the gas-phase reaction Zr(NMe2)4(NH2Me) → Zr(NMe2)4 + MeNH2 by a collision-limit estimate on ωB97M(2)//PBE0-D3(BJ) (remark: not checked against measurements) -> upper limit of log10 k∞ (k∞ in s⁻¹) at 200 °C 12.6
gaseous MoCl2(PMe3)2⁻, doublet, anion of: dichlorobis(trimethylphosphine)molybdenum by ωB97M-V//ωB97X-D3(BJ) (remark: a ground state's spin is unsure) -> E_elec(S = 3/2) − E_elec(S = 1/2) 0.03 eV